First-principles data

Au5Ag6Sn in Immm, (0 0 1) slab, 18.4 Å film
functional: GGA-PBEsol
surface energy: 1.18 J/m2

ZrIrGa5 in P4/mmm
functional: vdW-DF2
density of states within about 0.4 eV of the Fermi level: 0.382 states/eV per atom

Tl2ReCl2Br4 in C2/m, (001) surface, 5.9 Å film
functional: HLE16
remark: not the ground state
magnetic moment: 0.33 μB/atom

Ta6OsRu in P4/mmm
functional: r²SCAN
volume: 16.9 Å³/atom

Nb6WPd in I4/mmm, (1 0 0) slab, 11.4 Å film
functional: r2SCAN+rVV10
surface energy: 2.70 J/m2

Rb4PtAs2 in R-3m, P_As, 1 in 8
functional: HSE
substitution energy: 0.17 eV

In2Te4S in C2/m
functional: r2SCAN+D3(BJ)
hole mass (harmonic mean over directions): 0.312 m_e

Pd4NiCuSn2 in Pmmm, neutral Pd_Sn, 32-atom cell, from the pure elements
functional: r2SCAN+SOC
remark: doubtful: it includes the strain energy of another functional's geometry
formation energy: 0.84 eV

LaRhAl5 in P4/mmm, neutral La vacancy, 28-atom cell, from the pure elements
functional: r²SCAN
remark: doubtful
formation energy: 3.33 eV

Fe2Co5Ge in Pbam, (1 0 0) slab, 12.2 Å film
functional: GGA-PBEsol
density of states within about 0.2 eV of the Fermi level: 0.897 states/eV per atom
spin polarisation near the Fermi level: -31.37 %
largest spin moment on one atom: 2.923 μB

Ca2AgCu3Sn4 in C222, Y substituting for Ca, 1 in 6
functional: GGA-PBEsol
substitution energy: -0.29 eV

GeSi2 in P-3m1, P_Ge (next to 4 Ge), 1 in 16
functional: r²SCAN
computed widest gap near the Fermi level: 0.253 eV
computed gap between filled and empty levels: 0.000 eV

Ca2Pt3CuAl4 in C222, Cd_Al (site 1 of 3), 1 in 12
functional: HISS
density of states within about 0.4 eV of the Fermi level: 0.338 states/eV per atom

6H-SiC in P63mc, Cr substituting for Si (site 3 of 3), 1 in 24
functional: HSE
remark: doubtful: it includes the strain energy of another functional's geometry
substitution energy: 2.85 eV

Hf2CoN2 in I4/mmm, (0 0 1) slab, 11.6 Å film
functional: r²SCAN
remark: doubtful: the cells may be in different spin or electronic states, so their differences needn't come from the stated change
surface energy: 1.58 J/m2

Sc2VNi9 in P4/mmm, Cr_V, 1 in 4
functional: HSE
substitution energy: 2.75 eV

Y5Te in P4/mmm, (110) surface, 5.4 Å film
functional: HSE
computed band gap: 0.00 eV

Ta2PtPd4 in C2/m
functional: r2SCAN+SOC
volume: 15.5 Å³/atom

TiZrTaSe6, Cd substituting for Ti in a sheet, 1 in 4
functional: HSE
computed widest gap near the Fermi level: 0.628 eV
computed gap between filled and empty levels: 0.000 eV

Hf2ZrS3Se3 in P31m
functional: r2SCAN+D3(BJ)
computed widest gap near the Fermi level: 0.980 eV
computed gap between filled and empty levels: 0.980 eV

KBaSb in P63/mmc
functional: GGA-PBEsol
elastic constant C33: 48.21 GPa
elastic constant C44: 16.39 GPa
Poisson's ratio (Hill average): 0.257
longitudinal speed of sound in a polycrystal: 3.167 km/s
transverse speed of sound in a polycrystal: 1.810 km/s
elastic Debye temperature: 179.1 K

Zr6Ni2Li3CuAl6 in P-6
functional: r²SCAN
density of states within about 0.4 eV of the Fermi level: 0.526 states/eV per atom
energy of mixing from Zr3NiCu2Al3 and Zr3NiLi2Al3 in the P-62m structure: 1.474 meV/atom

Na3Li3Zn2NiO6 in P31m
functional: GGA-PBEsol
volume: 10.8 Å³/atom

Ni2AgCuIn2 in P3m1
functional: GGA-PBEsol
density of states within about 0.2 eV of the Fermi level: 0.479 states/eV per atom
shear modulus (Hill average): 23.08 GPa
Young's modulus (Hill average): 65.45 GPa
elastic constant C11: 206.1 GPa
elastic constant C12: 109.2 GPa
elastic constant C13: 92.88 GPa